r2SCAN+rVV10 gives BaLa2S4 [I-42d] a Pugh's ductility index (B/G) of 1.90, a longitudinal sound velocity of 4.71 km s⁻¹, a speed of sound (transverse waves) of 2.62 km s⁻¹, an average sound velocity of 2.92 km s⁻¹, a θ_Debye of 296 K and a minimum lattice contribution to the thermal conductivity of 0.64 W/(m·K).
r²SCAN predicts that PtIr3Zr4 [Pm, #6] (remark: metallic, and in good metals electrons carry most of the heat) has a Pugh's ductility index (B/G) of 3.97, a longitudinal sound velocity of 4.28 km s⁻¹, a speed of sound (transverse waves) of 1.86 km s⁻¹, an average sound velocity of 2.10 km s⁻¹, a θ_Debye of 236 K and a minimum lattice contribution to the thermal conductivity of 0.63 W/(m·K).